formula & space group & method & highest polar LO phonon frequency [cm^-1] \\
\hline
MnFe(PO$_{4}$)$_{2}$ & P2$_{1}$/m, monoclinic & r2SCAN+U and HSE06 & 1229 \\
BaCuP & P-6m2, hexagonal & r²SCAN & 268 \\
rubidium hexafluorocobaltate(III) (Rb$_{3}$CoF$_{6}$) & C2/m, monoclinic & r2SCAN+U and HSE06 & 541 \\
MgCdSeS & P3m1, trigonal & r2SCAN and r2SCAN+rVV10 & 385 \\
Eu$_{4}$OBr$_{6}$ & P6$_{3}$mc, hexagonal & r2SCAN+rVV10 and HSE06 & 379 \\
potassium uranate (K$_{2}$UO$_{4}$) & I4/mmm, tetragonal & r²SCAN & 782 \\
Ba$_{2}$Cu$_{2}$CrF$_{12}$ & P-1, triclinic & PBEsol+U & 668 \\
BaAgScSeS$_{2}$ & Cmcm, orthorhombic & r²SCAN & 309 \\
Ba$_{5}$Ir$_{2}$O$_{10}$ & C222$_{1}$, orthorhombic & PBEsol+U & 701 \\
Ag$_{2}$CdSiO$_{4}$ & I-4, tetragonal & r²SCAN & 913 \\
cotunnite-type strontium hydride & - & r²SCAN & 1118 \\
KLaSiS$_{4}$ & P2$_{1}$, monoclinic & r2SCAN and r2SCAN+rVV10 & 594 \\